MACE-MPA-0 (machine-learned potential) predicts that Ti8Al2C3N3 (space group P-3m1) has an elastic stiffness coefficient c<sub>44</sub> of 132.6 GPa.

SevenNet-0 (machine-learned potential) predicts that BiO<sub>6</sub>Sc<sub>2</sub>Ti (space group #146) has a volume per atom of 12.8 A^3/atom.